Ca5 Ge2 P1 (Pbam) by r²SCAN => reflectance dip wavelength 740 nm, reflectivity at the dip wavelength 35 %
Ca3 F8 K2 (C2/m) by r²SCAN => electron effective mass along the a axis 0.65 mₑ, b-axis electron effective mass 0.65 mₑ, effective electron mass along c* 0.66 mₑ